Calculated properties

When N adlayer on the mixed Al/Ir-terminated IrAl(110) surface (A = 1.02 nm²) is calculated with optB88-vdW//rev-vdW-DF2 (remark: not checked against measurements; the surface itself rearranges; lies above a mixture of thinner and denser layers in rev-vdW-DF2), the average formation energy per adsorbate at a coverage of 7.8 nm⁻², relative to gas-phase N2 is 0.19 eV and the average formation energy per adsorbate at a coverage of 9.8 nm⁻², relative to gas-phase N2 is 0.22 eV.
When Ga substituting for Hf in ordered Hf0.5Zr0.5O2 (Pc) (μ_tot(q = -1) = 0 μB, μ_tot(q = -2) = 1 μB) is calculated with DD-r²SCAN (remark: one charge is never the lowest (negative U); from an extrapolated curve; such values missed their lab check), the structural relaxation energy of the q = -2 state from the atomic positions of the q = -1 state is 1.16 eV and the Huang–Rhys S of the final charge state -2 after a vertical transition at the geometry of charge state -1 is 34.
When NiSi2 (Fm-3m) (fluorite structure) is calculated with r2SCAN, the Bader charge of Si (on the site beside 4 Ni and 6 Si) is 0.51 e and the Bader charge of Ni (on the site beside 8 Si) is -1.02 e.
We ran ωB97M-V//ωB97X-D3(BJ) on the gas-phase ion-pair formation e⁻ + In(OH) → In⁺ + OH⁻ + e⁻ (remark: not checked against measurements) and found that its thermodynamic energy threshold E_thr at 0 K is 8.05 eV.
We ran rev-vdW-DF2//r²SCAN+rVV10 on the reaction AsH3(g) → AsH2* + H* (dissociative adsorption) at two bonded surface atoms (bare Ge and bare Ge) on otherwise H-covered Si(110) (1.25 nm² cell) (remark: r2SCAN+rVV10 missed its lab check on barriers) and found that its barrier height referenced to the adsorbed state is 0.64 eV, its energy of the transition state above the separated reactants is 0.10 eV and its ΔE‡_rev is 1.69 eV.
When amorphous GaZnO_x with Ga/Zn = 1/5 (atomic ratio) is calculated with r2SCAN (remark: a learned potential made the glass), the fraction of 3-fold coordinated O atoms is 27 %, the fraction of 4-fold coordinated O atoms is 71 % and the fraction of 5-fold coordinated O atoms is 2 %.
We ran PBE0-D3(BJ)//ωB97X-D3(BJ) on the gas-phase dissociative ionization e⁻ + Si2Cl6 → Si(SiCl3)Cl2 + Cl⁺ + 2 e⁻ (remark: not checked against measurements) and found that its thermodynamic energy threshold E_thr at 0 K is 17.46 eV.
When SiH3Cl adsorbed on bare Si(100), with buckled dimers (p(2×2)) (coverage 0.85 per nm², reacted: split into SiH3 (on Si) and Cl (on Si), 1 Si-Cl bond opened) is calculated with rev-vdW-DF2//r²SCAN+rVV10 (remark: the same calculation in r2SCAN+rVV10 missed its lab check; other products may be lower), the reactive chemisorption energy, gas-phase reference (negative = exothermic) is -2.15 eV.
We ran r²SCAN+rVV10 on the reaction N-H* + AlMe2Cl → N-AlMeCl* + CH4 (first ligand exchange) on β-Si3N4(0001) with 6.0 NH2 and 6.0 NH per nm² (1.50 nm² cell) (remark: this method missed its lab check on barriers) and found that its barrier height referenced to the adsorbed state is 1.37 eV, its energy of the transition state above the separated reactants is -0.40 eV and its Ea,rev (from adsorbed products) is 1.14 eV.
We ran rev-vdW-DF2 on Ir on Pt's site beside a vacancy of S in free-standing monolayer 1T-PtS2 and found that its thermodynamically stable charge state with the Fermi level at mid-gap is 0.00 e.
When the Ir(211) surface reaction Cp + O → cyclo[CCHCHCHCH] + OH (all species adsorbed) is calculated with RPBE//rev-vdW-DF2, the ΔE‡ from the separately adsorbed reactants is 2.19 eV.
We ran r²SCAN-D4//ωB97X-D3(BJ) on the VO(OH) + O⁻ channel of DEA to gaseous VO2(OH) (remark: not checked against measurements) and found that its thermodynamic energy threshold E_thr at 0 K is 4.80 eV.